tetragonal tungsten trioxide (P4/ncc), -3% uniaxial strain parallel to [110] | HSE06 | calculated smallest direct gap: 2.530 eV | energy relative to the unstrained cell: 9.607 meV/atom | uniaxial stress, positive in tension: -8.070 GPa [experimental value: unstrained WO3 (P21/c): smallest direct gap 3.5 eV (direct optical gap, photoelectrochemical)]
MgLa2ZrO6 (R-3), lattice parameters set to MgLa2TiO6 values | HSE06 | calculated smallest direct gap: 6.321 eV